Simulation summary

1. PbAgBi in P63mc: PET-OMAD-S (machine-learned potential) volume 27.2 Å³/atom
2. C2PSTi4 in P-6m2: SevenNet-l3i5 (machine-learned potential) lowest optical phonon at the zone centre (negative if imaginary) 123.1 cm⁻¹
3. CuAu-I ordered As2GaIn in P-4m2: DFT (PBEsol) (remark: without LO-TO splitting) highest zone-center phonon 240 cm-1
4. B2VW in Amm2, at 10 GPa: hybrid DFT (HSE06) lowest optical phonon at the zone centre (negative if imaginary) 230.6 cm⁻¹